With r²SCAN, we obtain for the (132) surface of V8WGe (I41/a) a surface energy of 2.60 J/m².
Calculations on Sr2HfS4 (Pbam) with r2SCAN+rVV10 yield a density of 4.64 g/cm³, an energy above competing phases of 30 meV/atom and a cohesive energy of 5.47 eV/atom.